{"compound": "calcium platinum silicide (CaPtSi)", "space_group": "P2₁3, no. 198", "system": "(001) surface, 6.3 Å film", "method": "HSEsol", "calculated band gap [eV]": 0.0}
{"compound": "francium magnesium fluoride (Fr₂MgF₄)", "space_group": "I4/mmm, no. 139", "system": "(100) surface, 10.5 Å film", "method": "HISS", "calculated band gap [eV]": 6.6}
{"compound": "Rh₄NiZn intermetallic", "system": "(100) surface slab, about 13 Å thick (on the ordered crystal's own axes), with Pt for the outermost Ni", "method": "HSE12s", "calculated band gap [eV]": 0.0}
{"compound": "BaRuZnP", "system": "(100) film, about 8 Å thick (on the ordered crystal's own axes), with Fe for the outermost Ru", "method": "HSE", "calculated band gap [eV]": 0.0}
{"compound": "Zr₂SnWS₆Se₂", "space_group": "Cm, no. 8", "method": "r2SCAN+rVV10", "calculated band gap [eV]": 0.0}
{"compound": "mercury lead telluride (HgPb₃Te₄)", "space_group": "Pm3̄m, no. 221", "method": "MS2", "calculated band gap [eV]": 0.0}
{"compound": "PdPt3In4", "space_group": "Im-3m", "method": "HSE", "calculated band gap [eV]": 0.0}
{"compound": "hafnium zinc carbide (Hf₂ZnC)", "space_group": "P6₃/mmc, no. 194", "method": "GGA-PBEsol", "calculated band gap [eV]": 0.0}